[r2SCAN+rVV10] InGeS3 [No. 148]: conduction-band effective mass = 0.22 mₑ
[r2SCAN] Si10O19 [P1]: conduction-band effective mass = 0.85 mₑ
[r2SCAN] BaCu2O2 [I41/amd]: conduction-band effective mass = 0.38 mₑ
[r2SCAN] 2H-SnS2 [P-3m1]: conduction-band effective mass = 0.41 mₑ
[r2SCAN+rVV10] FeIn2GaTe4 [No. 5]: conduction-band effective mass = 1.86 mₑ
[r2SCAN+D4] NbSBr2 [No. 5]: conduction-band effective mass = 2.05 mₑ
[r2SCAN] NaSbS2 [Cc]: conduction-band effective mass = 0.39 mₑ
[r2SCAN+rVV10] CdIn2Te3Se [No. 1]: conduction-band effective mass = 0.15 mₑ